Calculated properties

r²SCAN gives MgCoO$_2$ (P4/mmm, tetragonal) (remark: not the ground state) a volume of 9.4 Å³ per atom.

PET-OMAD-S (machine-learned potential) predicts that ordered SrBr$_{0.5}$Cl$_{1.5}$ (P$\bar{4}$m2, tetragonal) has a volume of 28.7 Å³ per atom.